According to r²SCAN, Ga_As near the Al2O3/cation-terminated In0.5Ga0.5As(001) interface (0.7 Å in from the Al2O3-covered, cation-terminated bottom (001) surface of In0.5Ga0.5As, interface 2, site coordinated to 2 Ga and 2 In) (remark: one site in one model; one charge is only metastable; its depth differs with its charge; the same calculation in HSE06 missed its lab check) has a transition level above valence band of In0.5Ga0.5As (-1/-2) of 0.55 eV.